Q: What does WC give for MnHfH₆ [R3̄m, rhombohedral]?
A: The magnetic moment per atom is 0.1 Bohr magnetons per atom.

Q: What does AM05 give for RbMgSbI₆ [P312, trigonal]?
A: The electron effective mass m* is 1.51 m0.

Q: What does HSE12s give for Sr₂IrH₅ [I4mm, tetragonal]?
A: The V/N is 14 Å^3/atom.

Q: What does GLLB-SC give for silicon diselenide (SiSe₂) [I4̄2d, tetragonal] ((001) biaxial strain, ε = +2.4%)?
A: The calculated lowest direct band-gap energy E_dir is 4.370 eV.